Simulation summary

- Mg3TeSe2 [#9]: r2SCAN's bands fitted to HSE06's (with spin-orbit coupling) SOC-included HSE06 gap of the input bands 3.09 eV